DFT results

formula, case, functional, remark, smallest-magnitude principal value of the HFC tensor A(¹³⁹La) [MHz], middle eigenvalue of the ¹³⁹La hyperfine interaction tensor (ordered by absolute value) [MHz], principal ¹³⁹La hyperfine coupling of largest magnitude [MHz]
A-type lanthanum oxide, "zirconium-oxygen pair (Zr_La–O_i), charge 0, spin 1/2, about Cs symmetry, nucleus: La with 7 O at 2.28 to 2.78 Å, 5.51 Å from the atom with the most spin", HSE06, this charge is never the stable one; the isotropic part lacks core polarization, 3.42, 3.42, 5.16